Calculated properties

We ran HSE06 on vacancy-mediated tin diffusion on the silicon sublattice in 4H-silicon carbide (space group P63mc) (2- charge state, unpaired electrons: 2) and found that its migration energy in the (0 0 1) plane is 2.95 eV and its highest saddle-point energy for solute jumps is 1.86 eV.
When strontium vacancy (Vac_Sr) diffusion in fluorite-type strontium chloride (2- charge state) is calculated with CCSD(T) embedded in RPA+ (remark: not checked against measurements), the migration barrier for a nearest-neighbor hop of 4.95 Å is 1.70 eV.
When vacancy-mediated magnesium diffusion on the zinc sublattice in wurtzite zinc oxide (2- charge state) is calculated with HSE06 (remark: this method missed its lab check), the diffusion barrier in the (0 0 1) plane is 1.06 eV.
We ran HSE06 on vacancy-mediated scandium diffusion on the indium sublattice in zinc-blende indium phosphide (space group F-43m) (3- charge state) and found that its energy barrier for three-dimensional migration is 1.68 eV and its highest saddle-point energy for solute jumps is 0.83 eV.
When migration of the nickel interstitial in wurtzite beryllium oxide (space group P63mc) (neutral charge state) is calculated with r2SCAN, the migration energy in the (0 0 1) plane is 0.45 eV and the upper bound for the barrier height of long-range 3-D migration is 1.39 eV.
When iodine vacancy (Vac_I) diffusion in CsCl-type cesium iodide (1+ charge state) is calculated with CCSD(T) embedded in RPA+ (remark: not checked against measurements), the migration barrier for a nearest-neighbor hop of 4.62 Å is 0.31 eV.
When Mg migration by the interstitial mechanism in GaAs (zinc-blende, charge +2) is calculated with RPA+ on HSE06's orbitals, the migration barrier in all three dimensions is 0.86 eV.
When migration of the nickel interstitial in diamond-cubic germanium (space group Fd-3m) (neutral charge state) is calculated with r2SCAN, the energy barrier for three-dimensional migration is 0.33 eV.
When magnesium vacancy (Vac_Mg) diffusion in rock-salt magnesium sulfide (space group Fm-3m) (ion charge: 2, path: the easiest) is calculated with r2SCAN on a learned potential's paths, the diffusion barrier is 1.19 eV.
We ran RPA+ on HSE06's orbitals on O migration by the interstitial mechanism in GaP (zinc-blende, charge 0) and found that its migration barrier in all three dimensions is 2.37 eV.
We ran HSE06 on migration of the arsenic interstitial in tetragonal strontium titanate (space group I4/mcm) (3+ charge state) (remark: At the highest saddle the closed shell isn't the lowest electronic state) and found that its energy barrier for three-dimensional migration is 2.00 eV.
When migration of the silicon interstitial in zinc-blende ZnTe (space group F-43m) (2+ charge state) is calculated with r2SCAN, the energy barrier for three-dimensional migration is 1.17 eV.
When Zn migration by the interstitial mechanism in Cu2O (space group Pn-3m) (cuprite, charge 0) is calculated with r2SCAN, the energy barrier for three-dimensional migration is 0.69 eV.
When Zr migration by the interstitial mechanism in GeO2 (space group P42/mnm) (rutile, charge +4) is calculated with HSE06 (remark: In r2SCAN a form with the displaced host atom further from the guest, or the host further rearranged, lies up to 0.6 eV below the lowest compact form), the energy barrier for three-dimensional migration is 2.03 eV.
When H migration by the interstitial mechanism in Al2O3 (θ-phase, charge +1) is calculated with CCSD(T) embedded in RPA+ (remark: this method missed its lab check), the energy barrier to migration along [0 1 0] is 0.37 eV.
We ran HSE06 on migration of the ruthenium interstitial in rhombohedral yttrium oxyfluoride (space group R-3m) (1+ charge state, unpaired electrons: 1) (remark: The lowest form's or the saddle's largest moves, in the smaller cell and then in HSE06, add up to over 0.8 Å, so HSE06's value is less sure) and found that its migration energy in the (0 0 1) plane is 3.25 eV.
We ran HSE06 on migration of the nitrogen interstitial in fluorite-type calcium fluoride (1+ charge state, unpaired electrons: 2) (remark: this method missed its lab check) and found that its migration barrier in all three dimensions is 0.91 eV.
We ran r2SCAN on migration of the hydrogen interstitial in diamond-cubic silicon (1- charge state) and found that its migration barrier in all three dimensions is 0.41 eV.
We ran HSE06 on a learned potential's paths on scandium vacancy (Vac_Sc) diffusion in AlN2Sc (space group Pmc21) (ion charge: 3, path: the easiest) and found that its diffusion barrier is 1.83 eV.
When Nb migration by the vacancy mechanism in ZrN (space group Fm-3m) (rock-salt, on Zr's site, paired with a vacancy of Zr) is calculated with r2SCAN, the energy barrier for three-dimensional migration is 4.23 eV and the highest saddle-point energy for solute jumps is 4.23 eV.
We ran RPA+ on HSE06's orbitals on migration of the zinc interstitial in diamond-cubic carbon (neutral charge state) (remark: At the lowest form the closed shell isn't the lowest electronic state; In r2SCAN, at the lowest form, the triplet lies only -0.04 eV from the closed shell before it relaxes, and no path was calculated in it) and found that its energy barrier to migration along [1 0 -1] is 1.64 eV.
When migration of the magnesium interstitial in orthorhombic disilicon dinitride oxide (2+ charge state) is calculated with RPA+ on HSE06's orbitals (remark: this method missed its lab check), the energy barrier to migration along [0 0 1] is 0.71 eV.
We ran CCSD(T) embedded in RPA+ on migration of the lithium interstitial in β-silicon nitride (1+ charge state) (remark: In this method r2SCAN's two structures are level within 0.03 eV, so they probably aren't its own minimum and saddle, and its own barrier may be higher; this method missed its lab check) and found that its energy barrier to migration along [0 0 1] is 0.03 eV.
We ran RPA+ on HSE06's orbitals on Ti migration by the interstitial mechanism in BN (zinc-blende, charge +2) (remark: this method missed its lab check) and found that its migration barrier in all three dimensions is 0.85 eV.